Computed values

We ran r²SCAN ΔSCF on r²SCAN+rVV10 geometries on a surface W atom (bonded to 10 W, and to F of the adsorbate; level with the adsorbate-free surface's top heavy atom; one of 8 alike) beside the adsorbed product of the step WF4* → WF3* + F* (earlier: WF6 dissociates at its bond to F, then the fragment gives F to the face) on pristine tungsten (110) substrate (coverage = 0.88/nm2) (remark: its lab check passed, but had no case like this; the product may have lower forms) and found that its W 4f7/2 BE (vs. EF, one-point calibration to experiment) is 31.41 eV, its ΔBE(W 4f7/2) vs. the substrate peak is 0.02 eV, its initial-state W 4f7/2 chemical shift referenced to the substrate signal is 0.19 eV and its final-state term of ΔEB(W 4f7/2) relative to the substrate peak is -0.17 eV.

When a W atom (in F4W; bonded to 4 F, and to 3 O of the surface) of the adsorbed product of the step WF5* → WF4* + F* (earlier: WF6 dissociates at its bond to F) on clean α-Al2O3(0001) surface (coverage = 0.73/nm2) is calculated with HSE06 ΔSCF on r²SCAN+rVV10 geometries (remark: its lab check passed, but had no case like this; its calibration, in a metal, may not carry over; the product may have lower forms; less sure, as electrons probably drifted into a level that the hole pulls down; functionals disagree widely; less sure for a transition metal in a compound), the W 4f7/2 core ionization energy (relative to the vacuum level of the surface with no adsorbate, calibrated using one experimental peak) is 42.63 eV.

When a W atom (bonded to 1 N at 1.90 Å, 1 O at 1.94 Å and 5 W at 2.61 to 3.27 Å; bonded to the added N; in the electrode's outer plane that the polarization points towards) at interstitial N (in the electrode's outer plane that the polarization points towards) in a stack of orthorhombic Hf0.5Zr0.5O2 between W(001) electrodes with 6.0 more O per nm² is calculated with LAK ΔSCF on r²SCAN geometries (remark: atoms' shifts narrowly missed their lab check; one small model of the interface; the stack has a lower, rebuilt form; atoms move off their sites), the Fermi-level-referenced W 4f7/2 binding energy (calibrated with one measured line) is 31.58 eV and the W 4f XPS peak shift on the binding-energy scale, measured from the mean position inside the defect-free electrode is 0.55 eV.